1. gas-phase reaction IrCp(CO)(CNMe) → IrCp(CNMe) + CO, CNMe: methyl isocyanide: PBE0-D3(BJ) (remark: not checked against measurements; a ground state's spin is unsure) DH_298 (bond dissociation enthalpy) 302.6 kJ mol⁻¹, reaction entropy at a temperature of 298 K and a pressure of 1 bar 180 J/(mol K)